With r²SCAN+rVV10, we obtain for a sheet of GeS (on the lattice of GeSe) an E_vac − E_CBM of 3.49 eV. With r2SCAN, we obtain for CrVO4-type O4PV a largest O–ligand distance in the first coordination shell of 1.560 Å. Calculations on As2Ga3Sb [Cm] with SevenNet-0 (machine-learned potential) yield a cell volume per atom of 25.6 Å^3/atom. With PBEsol, we obtain for GeO8Si3 [C2] (at p = 4 GPa) a cell volume per atom of 12.3 Å^3/atom. With rev-vdW-DF2, we obtain for WMoSe4 [P-6m2] an electron effective mass of 0.53 m0. With PBE, we obtain for HfMg2O6Zr [Fm-3m] (remark: doubtful: it includes the strain energy of another functional's geometry) an E_f of -2.60 eV/atom. Calculations on GeS2Sb2Te2 [R3m] with HSE03 (remark: doubtful: the step to a band edge, which was taken from another method's bands, may not hold here) yield a calculated direct band gap of 0.473 eV. With PBEsol, we obtain for RuCo2Cu [Imm2] (-1.5% uniaxial strain along [010]) a total magnetic moment per atom of 0.72 μ_B/atom.